compound & symmetry & case & method & remark & result \\
\hline
Y2Ni3IrGe4 & P-4m2 & neutral Ni vacancy (4-fold site), 30-atom cell & HSE06 & - & average DOS within approximately ±0.4 eV of the Fermi level 0.336 states/eV per atom \\
TaWN₂ & Cmc2₁ & - & r2SCAN+D3(BJ) & - & theoretical band-gap energy 0.0 eV \\
Sn5Se4 & P21/c & neutral Se vacancy (site 1 of 2), 36-atom cell, Sn-rich & rVV10 & doubtful: it includes the strain energy of another functional's geometry & formation energy 0.3 eV \\
hcp barium metal & - & (0001) facet, 7.1 Å film & MS-PBEl & - & average DOS within approximately ±0.2 eV of the Fermi level 2.105 states/eV per atom \\